{"compound": "Si(100)-(2×1), with one H on each dimer atom, then modified (added HF: 2.5 per nm²)", "system": "recoil ejection of SiF3 from the surface, kick along the outward normal to the group SiF3 as a whole, which has 1 Si-Si bond to the surface and whose Si lies 0.93 Å below the highest atom, 1.18 nm² cell at 0 K, one trajectory after a recoil of 4.07 eV", "method": "r²SCAN molecular dynamics", "increase in potential energy at t = 17.8 fs [eV]": 0.55, "increase in potential energy at t = 37.3 fs [eV]": 1.33, "increase in potential energy at t = 59.8 fs [eV]": 2.13, "increase in potential energy at t = 91.3 fs [eV]": 3.00, "increase in potential energy at t = 140.8 fs [eV]": 3.19}